IrSn4 in Ccce, +0.75% biaxial strain in the (001) plane by PBEsol → DOS within ~0.2 eV of EF 0.420 states/eV per atom, mean in-plane stress (negative in compression) 0.489 GPa
NiAs-type MoN in No. 194, -1% strain applied along the [1-100] axis by RPBE (remark: doubtful: the k-mesh, or the interpolation on it, may be too coarse) → DOS within ~0.2 eV of EF 0.477 states/eV per atom, average Fermi velocity 6.843 10⁵ m/s
MnFe3 in No. 12 by r2SCAN → DOS within ~0.2 eV of EF 0.783 states/eV per atom, average Fermi velocity 3.584 10⁵ m/s, near-EF spin polarization -56.90 %, largest atomic spin magnetic moment 3.192 μ_B
ZnSiSb2 in P3m1 by LAK → DOS within ~0.2 eV of EF 0.240 states/eV per atom, average Fermi velocity 3.754 10⁵ m/s
CePtGa3 in I-4m2 by LAK (remark: doubtful) → DOS within ~0.2 eV of EF 0.503 states/eV per atom, near-EF spin polarization 27.11 %
TaAs2 in I4/mmm by WC → DOS within ~0.2 eV of EF 0.441 states/eV per atom, average Fermi velocity 9.014 10⁵ m/s
CuGaS2 in No. 31 by SCAN → DOS within ~0.2 eV of EF 0.021 states/eV per atom
In2PSb in No. 160, +2% biaxial strain parallel to (0001) by LDA (remark: doubtful) → DOS within ~0.2 eV of EF 0.075 states/eV per atom
AlSi2O6 in No. 21, -1% biaxial strain parallel to (001) by PBE → DOS within ~0.2 eV of EF 0.680 states/eV per atom
ZrBr in R-3m, +0.8% biaxial strain in the (0001) plane by vdW-DF-cx (remark: doubtful) → DOS within ~0.2 eV of EF 0.182 states/eV per atom
In2NAs in No. 160 by PBEsol → DOS within ~0.2 eV of EF 0.189 states/eV per atom, average Fermi velocity 3.811 10⁵ m/s
face-centered cubic Pt, P = 10 GPa by rSCAN → DOS within ~0.2 eV of EF 1.684 states/eV per atom, average Fermi velocity 4.396 10⁵ m/s